formula, space group, case, method, remark, highest phonon wavenumber at q = 0 (without LO–TO splitting) [1/cm]
Mg4GeSiO8, P3m1, -, PET-OMat-S (machine-learned potential), without LO-TO splitting, 912
ScGaN2, R3m, -, PBE, without LO-TO splitting, 619
Co3Cu, C2/m, -, MACE-MPA-0 (machine-learned potential), without LO-TO splitting, 260
KMgScN2, P-4m2, "uniaxial ε_[001] = +2.4%, ε_⊥ = 0", PBE+rVV10L, without LO-TO splitting, 490
Pd3Co3GeSi2, P-6, -, MACE-MPA-0 (machine-learned potential), without LO-TO splitting, 353
AlIn, P4/mmm, -, r2SCAN, without LO-TO splitting, 213
TiNbRu4Al2, P4/mmm, -, PET-OMat-S (machine-learned potential), without LO-TO splitting, 351
Co2CrSi, Fm-3m, -, PET-OMat-S (machine-learned potential), without LO-TO splitting, 303
BiRuO3, R3c, -, PET-OMat-S (machine-learned potential), without LO-TO splitting, 527
InGaSb2, P3m1, "(0001) biaxial strain, ε = +2%", PBEsol, without LO-TO splitting, 199
L12 TaIr3, -, "(001) biaxial strain, ε = +2.25%", PBEsol, without LO-TO splitting, 171
GaBAs2, R3m, "(10-10) biaxial strain, ε = +2%", CHGNet 0.3.0 (machine-learned potential), without LO-TO splitting, 482